CuZn3InS5 (C2221)
functional: DFT (r2SCAN)
formation enthalpy: -0.84 eV/atom

Th4C3 (R-3m)
functional: r²SCAN+D4
formation enthalpy: -0.38 eV/atom
measured: ThC0.75 (alloy, Fm-3m): formation enthalpy -16.6 kcal/mol (298 K, oxygen bomb calorimetry)